Task: estimate the r2SCAN+rVV10 result for Al(NMe2)3 adsorbed on amorphous HfO2 with 6.7 OH per nm² (coverage 0.84 per nm², intact) (remark: one small patch, and a learned potential made the glass; at best metastable, as a reacted form is lower in r2SCAN+rVV10).
Answer: shortest bond from adsorbate N to surface Hf 2.45 Å, shortest bond from adsorbate Al to surface O 1.82 Å, shortest hydrogen bond (O-H···N, from the surface's H to the acceptor) 1.54 Å, largest change in Al-N bond length on adsorption 0.133 Å, largest change in C-N bond length on adsorption 0.040 Å and largest change in C-H bond length on adsorption -0.012 Å